Task: estimate the SG4 result for B1 Rh2 (space group Pnnm).
Answer: calculated band gap 0.00 eV

Task: estimate the DD-RSH-CAM result for ordered LiAlSe0.5S1.5 (space group C2).
Answer: calculated band gap 5.20 eV

Task: estimate the HSE06 hybrid DFT result for Cu1 Ge2 Sr1 (space group R-3m).
Answer: calculated band gap 0.00 eV

Q: What does PBE0@PBE give for scheelite ZrGeO4?
A: The calculated band gap is 6.73 eV.

Q: What does evGW0@r2SCAN give for Ag2 Ge1 Hg1 S3 Te1 (space group Cm) ((001) plane strained biaxially by +3%) (remark: doubtful)?
A: The calculated band gap is 0.57 eV.

Task: estimate the optB88-vdW result for ordered Hf0.2Zr0.8S0.6Se1.4 (space group P3m1).
Answer: calculated band gap 0.33 eV

Task: estimate the r2SCAN meta-GGA result for B2 N1 P1 (space group I-42d) ((001) plane strained biaxially by -3.6%, remaining dimensions unchanged).
Answer: calculated band gap 2.35 eV

Task: estimate the BEEF-vdW result for Pd2 Sr1 Zn1 (space group R-3m).
Answer: calculated band gap 0.00 eV